Simulation summary

When AgTi3Se6 (P-31m, trigonal) is calculated with HSEsol, the formation energy per atom is -1.14 eV per atom.